Fe2Pt3Pd3 [P4mm], -0.75% biaxial strain in the (001) plane / DFT-PBE / lattice constant a: 3.868 angstrom / c: 7.870 angstrom / theoretical density: 14.33 g/cc / ⟨d_NN⟩: 2.735 angstrom / minimum distance from Pd to its nearest neighbors: 2.735 angstrom / largest Pd–ligand distance in the first coordination shell: 2.764 angstrom
orthorhombic Zr2VRu3Si3 [No. 38], -1% biaxial strain in the (001) plane / DFT-PBEsol / lattice constant a: 3.598 angstrom / b-axis lattice constant: 11.00 angstrom / c: 6.676 angstrom / theoretical density: 7.806 g/cc / ⟨d_NN⟩: 2.501 angstrom / minimum distance from V to its nearest neighbors: 2.532 angstrom
cubic Na3SbO3 [No. 217], at 9 GPa / DFT-PBEsol / lattice constant a: 9.026 angstrom / theoretical density: 4.312 g/cc / ⟨d_NN⟩: 2.088 angstrom / minimum distance from Sb to its nearest neighbors: 1.940 angstrom / largest Sb–ligand distance in the first coordination shell: 1.940 angstrom / volume change: -13.59 %
trigonal ordered Hf0.5Ti0.5Se2 [No. 164], +2% uniaxial strain along [11-20] / r²SCAN+D3(BJ) / lattice constant a: 3.660 angstrom / c: 12.15 angstrom / theoretical density: 6.313 g/cc / ⟨d_NN⟩: 2.602 angstrom / minimum distance from Se to its nearest neighbors: 2.566 angstrom / largest Se–ligand distance in the first coordination shell: 2.654 angstrom